First-principles data

formula  space group  system  expt.  theory  remark  result
CdPb2S3  Immm  -0.8% biaxial strain in the (001) plane  -  GGA-PBEsol  without LO-TO splitting  ω_max(Γ) 236 cm-1
zinc-blende Si₀.₅Ge₀.₅  -  ε_[110] = +0.5%, uniaxial  -  r²SCAN  -  density 3.914 g/cm^3; mean distance to the closest neighbouring atom 2.401 Å; minimum first-shell distance around Si 2.401 Å; largest Si–ligand distance in the first coordination shell 2.405 Å; average strain perpendicular to the loading direction -0.093 %
Hf₃PtS₃Se₅  P3m1  (0001) in-plane biaxial strain of +2%  -  HISS+SOC  -  calculated minimum direct band gap 1.853 eV
wolframite nickel(II) tungstate  -  (001) in-plane biaxial strain of -2%  -  HSE  not the ground state  total magnetic moment per atom 0.3 μB per atom
VFeCoGa  F-43m  -0.8% biaxial strain in the (001) plane  -  LDA  -  electronic DOS in a window of about ±0.2 eV centered on the Fermi energy 1.034 states/eV per atom; avg. Fermi velocity vF 1.389 10⁵ m/s; spin polarisation in the vicinity of the Fermi level 51.86 %; max. atomic spin moment ms 0.460 μ_B
Zr₇TiC₂N₂  Imm2  -  -  LAK  doubtful: it includes the strain energy of another functional's geometry  formation energy -1.0 eV per atom
LaAgInGa₂  Imm2  -  -  BLYP  -  electronic DOS in a window of about ±0.2 eV centered on the Fermi energy 0.427 states/eV per atom
VFe3  Pm-3m  -  -  AM05+SOC  doubtful  total magnetic moment per atom 1.1 μB per atom
V₆N  P3̄1m  -  -  HSE  -  electronic DOS in a window of about ±0.2 eV centered on the Fermi energy 0.927 states/eV per atom
TiMoGe  Pmm2  in the unit cell of TiNbGe  -  WC  -  electronic DOS in a window of about ±0.2 eV centered on the Fermi energy 0.571 states/eV per atom
ordered Hf₀.₅Ti₀.₅Au  P4mm  -  -  GGA-PBEsol  -  directionally averaged resistivity–mean free path product 14.65 10⁻¹⁶ Ω m²; ρ0λ within the basal plane 12.43 10⁻¹⁶ Ω m²; c-axis resistivity–mean free path product 22.75 10⁻¹⁶ Ω m²; Poisson's ratio (Voigt–Reuss–Hill average) 0.307; longitudinal wave speed cL in a polycrystal 4.161 km/s; isotropic aggregate VS 2.197 km/s
CuGaSTe  I2₁2₁2₁  -  -  HSE  -  calculated minimum direct band gap 1.322 eV
Ti₂WCu  P4/mmm  -  -  GGA-PBEsol  -  electronic DOS in a window of about ±0.2 eV centered on the Fermi energy 0.952 states/eV per atom; avg. Fermi velocity vF 3.375 10⁵ m/s; G_VRH 60.06 GPa; aggregate Young's modulus Y (VRH) 160.5 GPa; elastic constant C11 243.8 GPa; elastic constant C12 153.9 GPa
Ti₂Ge  I4/mcm  -  -  r²SCAN+SOC  -  formation energy -0.6 eV per atom
Hf2Sn  Cmmm  +2% biaxial strain in the (100) plane  -  r²SCAN+rVV10  -  average volume per atom 22 Å³/atom
Sr2Ca2Pb2P2BiSb  Cm  -  -  HSE  without LO-TO splitting  ω_max(Γ) 243 cm-1
CdCuTeF  P4/nmm  -  -  r²SCAN  -  density 7.368 g/cm^3; mean distance to the closest neighbouring atom 2.514 Å; cell length a 3.966 Å; lattice constant c 9.243 Å; mean distance d_avg of the 4 nearest atoms from the Cd site 2.374 Å
CsY2TlSe4  P-6m2  +1% uniaxial strain along [0001]  -  r²SCAN  -  cell length a 4.192 Å; lattice constant c 16.28 Å; density 5.571 g/cm^3; mean distance to the closest neighbouring atom 3.036 Å; minimum first-shell distance around Tl 3.353 Å; largest Tl–ligand distance in the first coordination shell 3.353 Å
ordered Si₀.₅Sn₀.₅  Cm  -  -  GGA-PBEsol  -  electronic DOS in a window of about ±0.2 eV centered on the Fermi energy 0.413 states/eV per atom
calcium peroxide  Immm  (100) in-plane biaxial strain of -0.75%  unstrained CaO2 (I4/mmm): density 3.23 g/cm³  r²SCAN  -  cell length a 4.034 Å; lattice parameter b 4.154 Å; lattice constant c 4.546 Å; density 3.141 g/cm^3; mean distance to the closest neighbouring atom 1.800 Å; minimum first-shell distance around O 1.503 Å
SrAu₂Te₂  I4/mmm  -  -  WC  doubtful: it includes the strain energy of another functional's geometry  formation energy -0.5 eV per atom
Y₃AlN  Pm3̄m  (111) in-plane biaxial strain of +0.8%  -  GGA-PBEsol  -  ρab (phonon-limited, 300 K) 23.78 micro-ohm cm; c-axis electron-phonon resistivity at 300 K 23.51 micro-ohm cm; total EPC strength λ 0.207; 300 K electron mean free path 9.956 nm
L12 CrPt₃  Pm3̄m  (001) in-plane biaxial strain of -0.75%  -  GGA-PBEsol  without LO-TO splitting  ω_max(Γ) 212 cm-1
ScGa₂AlN₄  P4̄2m  (100) in-plane biaxial strain of -0.8%  -  PET-OMat-S (machine-learned potential)  -  average volume per atom 12 Å³/atom